Simulation summary

- Na2Pu2Se6Ti in C2/m: r2SCAN+rVV10 quadrupole coupling size (Ti) 8.98 MHz, highest NQR line (Ti) 1.79 MHz
- SrMgGa2Si in Imm2: r²SCAN quadrupole coupling size (Mg) 5.26 MHz, highest NQR line (Mg) 1.57 MHz, field gradient Vzz (Si) -4.86 ×10²¹ V/m², field gradient's asymmetry (Si) 0.35
- Cu2LaZn10 in Fmmm: r²SCAN quadrupole coupling size (Cu) 8.04 MHz, highest NQR line (Cu) 4.17 MHz
- Co2Pt2GeSi in P4mm: r²SCAN quadrupole coupling size (Ge) 15.9 MHz, highest NQR line (Ge) 2.64 MHz, field gradient Vzz (Si) -2.34 ×10²¹ V/m², field gradient's asymmetry (Si) 0.00
- ScCr2B2 in I4/mmm: r²SCAN quadrupole coupling size (Cr) 8.65 MHz, highest NQR line (Cr) 4.32 MHz, field gradient Vzz (B) -0.43 ×10²¹ V/m², field gradient's asymmetry (B) 0.00, quadrupole coupling size (B) 0.419 MHz, highest NQR line (B) 0.209 MHz
- Hf2MnZr in Cmcm: r²SCAN quadrupole coupling size (Zr) 14.3 MHz, highest NQR line (Zr) 3.91 MHz, field gradient Vzz (Mn) 5.97 ×10²¹ V/m², field gradient's asymmetry (Mn) 0.08, quadrupole coupling size (Mn) 47.6 MHz, highest NQR line (Mn) 14.3 MHz
- Br8Cu2HfK in P-1: r2SCAN+U+rVV10 quadrupole coupling size (Cu) 32.1 MHz, highest NQR line (Cu) 17.2 MHz, field gradient Vzz (Hf) -16.7 ×10²¹ V/m², field gradient's asymmetry (Hf) 0.39, quadrupole coupling size (Hf) 1360 MHz, highest NQR line (Hf) 287 MHz
- Ti4Nb4Zn in I4/mmm: r²SCAN quadrupole coupling size (Nb) 23.0 MHz, highest NQR line (Nb) 3.64 MHz, field gradient Vzz (Zn) 1.73 ×10²¹ V/m², field gradient's asymmetry (Zn) 0.00, quadrupole coupling size (Zn) 5.09 MHz, highest NQR line (Zn) 1.53 MHz
- NaBiWMoO8 in I-4: r²SCAN quadrupole coupling size (Mo) 5.20 MHz, highest NQR line (Mo) 1.56 MHz
- Cs2Rb2SeTe in P4mm: r2SCAN+rVV10 quadrupole coupling size (Rb) 4.41 MHz, highest NQR line (Rb) 2.32 MHz, field gradient Vzz (Te) 1.86 ×10²¹ V/m², field gradient's asymmetry (Te) 0.00, field gradient Vzz (Se) -0.78 ×10²¹ V/m², field gradient's asymmetry (Se) 0.00
- AlCu8Zn2 in Immm: r²SCAN quadrupole coupling size (Al) 2.45 MHz, highest NQR line (Al) 0.709 MHz
- Nb3Br7Cl in P3m1: r2SCAN+rVV10 quadrupole coupling size (Cl) 3.25 MHz, highest NQR line (Cl) 1.63 MHz
- AgCa2Pd in P4/mmm: r²SCAN quadrupole coupling size (Pd) 5.52 MHz, highest NQR line (Pd) 1.65 MHz, field gradient Vzz (Ag) 0.59 ×10²¹ V/m², field gradient's asymmetry (Ag) 0.00
- ZrNiZn in P-62m: r²SCAN quadrupole coupling size (Zn) 2.62 MHz, highest NQR line (Zn) 0.719 MHz
- CoMgZn2 in I4/mmm: r²SCAN quadrupole coupling size (Co) 47.2 MHz, highest NQR line (Co) 10.1 MHz, field gradient Vzz (Zn) -3.21 ×10²¹ V/m², field gradient's asymmetry (Zn) 0.00, quadrupole coupling size (Zn) 9.48 MHz, highest NQR line (Zn) 2.84 MHz
- CoLaO6Se in P312: r2SCAN+U quadrupole coupling size (Co) 7.17 MHz, highest NQR line (Co) 1.54 MHz, field gradient Vzz (Se) 2.00 ×10²¹ V/m², field gradient's asymmetry (Se) 0.00, field gradient Vzz (O) 12.9 ×10²¹ V/m², field gradient's asymmetry (O) 0.78
- B3CeH12 in Fm-3c: r²SCAN quadrupole coupling size (H) 0.120 MHz, highest NQR line (H) 0.095 MHz
- AcAsO2Zr in Cmcm: r²SCAN quadrupole coupling size (O) 1.15 MHz, highest NQR line (O) 0.340 MHz
- BeMgTe2 in Pmn21: r2SCAN+rVV10 quadrupole coupling size (Be) 0.080 MHz, highest NQR line (Be) 0.040 MHz
- CoMg2Zn in Imm2: r²SCAN quadrupole coupling size (Zn) 7.14 MHz, highest NQR line (Zn) 1.98 MHz
- KNO2 in Cm: r²SCAN quadrupole coupling size (N) 5.92 MHz, highest NQR line (N) 4.94 MHz, field gradient Vzz (O) -19.8 ×10²¹ V/m², field gradient's asymmetry (O) 0.53, quadrupole coupling size (O) 12.3 MHz, highest NQR line (O) 3.51 MHz
- HInTi3 in Pm-3m: r²SCAN quadrupole coupling size (In) 2.59 MHz, highest NQR line (In) 0.431 MHz, field gradient Vzz (H) 0.26 ×10²¹ V/m², field gradient's asymmetry (H) 0.00, quadrupole coupling size (H) 0.018 MHz, highest NQR line (H) 0.013 MHz
- Cr2GaMn in Imm2: r²SCAN quadrupole coupling size (Ga) 7.74 MHz, highest NQR line (Ga) 4.11 MHz
- MgPt2Sc2 in P4/mbm: r²SCAN quadrupole coupling size (Mg) 10.1 MHz, highest NQR line (Mg) 3.03 MHz
- GaPd8Sb2 in C2/m: r²SCAN quadrupole coupling size (Sb) 70.2 MHz, highest NQR line (Sb) 20.7 MHz
- CaIn2Ir4Sn4 in I-42m: r²SCAN quadrupole coupling size (In) 457 MHz, highest NQR line (In) 73.6 MHz, field gradient Vzz (Sn) -31.5 ×10²¹ V/m², field gradient's asymmetry (Sn) 0.01
- CaNi4Sn2 in I4/mcm: r²SCAN quadrupole coupling size (Ni) 8.62 MHz, highest NQR line (Ni) 4.34 MHz, field gradient Vzz (Sn) 12.0 ×10²¹ V/m², field gradient's asymmetry (Sn) 0.56
- Cu2LaZn9 in I41/amd: r²SCAN quadrupole coupling size (Cu) 9.83 MHz, highest NQR line (Cu) 5.08 MHz
- RbSSbSe in P-1: r2SCAN+rVV10 quadrupole coupling size (Sb) 313 MHz, highest NQR line (Sb) 86.7 MHz, field gradient Vzz (Se) 27.6 ×10²¹ V/m², field gradient's asymmetry (Se) 0.92, field gradient Vzz (S) 12.6 ×10²¹ V/m², field gradient's asymmetry (S) 0.76
- AlCsHP in P63mc: r²SCAN quadrupole coupling size (Al) 2.09 MHz, highest NQR line (Al) 0.628 MHz, field gradient Vzz (P) -4.13 ×10²¹ V/m², field gradient's asymmetry (P) 0.00, field gradient Vzz (H) 0.88 ×10²¹ V/m², field gradient's asymmetry (H) 0.00
- CaIr2V2 in I4/mmm: r²SCAN quadrupole coupling size (V) 3.67 MHz, highest NQR line (V) 0.786 MHz
- EuPdPt in Imma: r²SCAN quadrupole coupling size (Pd) 191 MHz, highest NQR line (Pd) 57.2 MHz